Calculations on a Ga atom (bonded to 4 O; 3.15 Å from the defect) at an O vacancy (charge 0; the missing O was bonded to 2 In, 1 Ga and 1 Zn; nearest metals Ga at 1.4 Å, Zn at 1.6 Å, In at 2.5 Å, In at 2.9 Å and Ga at 3.1 Å) in amorphous InGaZnO4 of low density (5.53 g/cm³) with r2SCAN (remark: not checked against measurements; a learned potential made the glass; with the core hole its sign may differ) yield an initial-state chemical shift of the Ga 1s binding energy from its mean in the defect-free film of 0.36 eV and a Ga 1s BE shift (initial state only, same atom, defective minus pristine) of 0.03 eV.